Simulation summary

VMoSeTe3, sheet, +1.2% biaxial strain in its plane
functional: DFT-PBE
remark: doubtful
work function: 5.1 eV

TiPtSe2Te2, 2D sheet
functional: DFT (r2SCAN)
remark: doubtful
work function: 4.4 eV

GeSc2S2Te2, 2D sheet
functional: r2SCAN+rVV10
remark: doubtful
work function: 5.4 eV

YZrCl2, 2D sheet, in-plane strain: +1.2%, biaxial
functional: DFT (LDA)
remark: doubtful
work function: 5.1 eV

MoReS2Se2, 2D sheet
functional: DFT-PBEsol
remark: doubtful
work function: 4.7 eV

CdFePBr, 2D sheet
functional: rSCAN
remark: not the ground state
work function: 5.4 eV

TiSSe, sheet
functional: HSEsol
remark: doubtful: this k-mesh is coarse for a metal
work function: 5.3 eV

MoReSe4, 2D sheet, in-plane strain: -1%, biaxial
functional: DFT (r2SCAN)
work function: 4.3 eV

TaMoS2Se2, 2D sheet
functional: PW91
remark: doubtful
work function: 5.7 eV

GaSb, 2D sheet
functional: DFT (LDA)
remark: doubtful
work function: 5.2 eV

NbTe2, sheet, on the lattice of VTe2
functional: DFT-PBE
work function: 4.6 eV

Mo2ReS3Se3, 2D sheet, in-plane strain: -0.75%, biaxial
functional: LDA+SOC
remark: doubtful
work function: 4.3 eV

HfSnS2Se2, 2D sheet, in-plane strain: +6%, biaxial
functional: DFT-PBEsol
remark: doubtful
work function: 6.3 eV

NbWS4, 2D sheet
functional: RPBE
work function: 5.8 eV

LiVI4, 2D sheet
functional: DFT (LDA)
remark: not the ground state
work function: 5.5 eV

MoReTe4, 2D sheet, uniaxially strained by +2.4% along a shortest lattice vector
functional: DFT (LDA)
work function: 4.6 eV

NbWS2Se2, 2D sheet
functional: r2SCAN+rVV10
remark: doubtful
work function: 5.9 eV

TaSnSe4, sheet, +3% uniaxial strain along a shortest lattice vector
functional: DFT-PBE
work function: 5.3 eV

SnTe5, 2D sheet
functional: DFT-PBEsol
work function: 5.0 eV

HfSnS2Te2, 2D sheet, ε_yy = +3%, other strain components zero, y in-plane and ⊥ shortest lattice vector
functional: RPBE
remark: doubtful
work function: 5.3 eV

TaMoSe4, 2D sheet, -2% in-plane uniaxial strain perpendicular to the shortest lattice vector
functional: DFT (LDA)
work function: 5.6 eV

ZrSnSSe3, 2D sheet, uniaxial Δa/a_0 = +3.6% at fixed transverse dimensions, with a the shortest lattice vector
functional: rSCAN
remark: doubtful
work function: 6.4 eV

CuSnO2, sheet, +1.6% uniaxial strain in its plane, at right angles to a shortest lattice vector, other dimensions held
functional: DFT-PBEsol
remark: doubtful
work function: 5.3 eV

TaS2, 2D sheet
functional: DFT-PBEsol
work function: 6.1 eV

HfPbSe2Te2, 2D sheet
functional: HSEsol
remark: doubtful: this k-mesh is coarse for a metal
work function: 5.4 eV

TaTiS2Se2, 2D sheet
functional: DFT-PBEsol
work function: 5.7 eV

HgGaSSe, 2D sheet
functional: DFT-PBE
remark: doubtful
work function: 6.0 eV

HfSeTe, 2D sheet
functional: DFT-PBEsol
work function: 4.8 eV

NbMoSe4, 2D sheet, in-plane strain: +0.75%, biaxial
functional: revPBE
work function: 5.4 eV

ZrVSe2Te2, sheet
functional: WC
remark: doubtful
work function: 4.9 eV

SnTe2, 2D sheet
functional: DFT-PBE
work function: 5.1 eV

CuO, 2D sheet
functional: hybrid DFT (HSE06)
remark: doubtful: this k-mesh is coarse for a metal
work function: 4.9 eV